Simulation summary

[r²SCAN+rVV10] La3GeC (space group Pm-3m), (1 1 0) facet: surface energy σ = 1.16 J/m2
[r2SCAN meta-GGA] Na2GeO3 (space group Cc), (021) surface: surface energy σ = 0.81 J/m2
[r2SCAN meta-GGA] Ag2Zr(SeO3)2F2 (space group Cmce), (0 1 0) facet: surface energy σ = 0.31 J/m2
[r2SCAN meta-GGA] Hf2ZrTa2Fe2Os5Ir3Al5 (space group C2), (3 0 1) facet, spin-paired calculation (remark: may be polar): surface energy σ = 2.87 J/m2